At the DFT-r2SCAN level, ZrVAl(001) in Imma (terminated by 2 V over Zr and, on the other side, terminated by Zr over 2 Al) shows a mean E$_{surf}$ of 2.11 J/m2 and an average of the principal surface stresses (mean of both faces, tension positive) of 0.9 N/m.
At the r2SCAN with HSE06 band edges level, Cl on O's site in Sr5V3O12F in P63/m (site 12i at 0.09 0.34 0.57, in the growth that favours it most) (remark: further charges may be stable) shows a defect formation energy of the +1 charge state for E$_F$ at the valence band edge of -1.51 eV and a defect formation energy of the 0 charge state for E$_F$ at the valence band edge of 2.14 eV.
According to r2SCAN on a learned potential's paths, migration of the oxygen interstitial in rutile germanium dioxide (path: the easiest that leads in all three directions) has an activation energy for migration in all three dimensions of 0.32 eV.
At the r2SCAN+rVV10 level, ZrSnSe$_4$ in Imm2 shows an energy cost of exfoliation per unit area (ΔE$_{exf}$) of 18.7 meV/Å², an energy of exfoliation of 66 meV atom⁻¹, an interlayer binding energy for an energetically more favourable stacking of 23.0 meV/Å² and a vacuum potential jump across the isolated layer of 0.53 eV.